First-principles data

* Cs3ErTe3 (space group C2/m): HSE06 hybrid DFT (remark: 4f moments left out) net magnetization 0.00 μB per atom
* Nd3AlO6 (space group Cmc21): HSE06+D3 (remark: 4f moments left out) net magnetization 0.00 μB per atom